crystal, space group, method, remark, energy relative to the Pm-3m phase [meV per atom]
HfO3Pb, #99, HSE06, doubtful: it includes the strain energy of another functional's geometry, -29.48
O3PbZr, #38, PBE, -, -44.17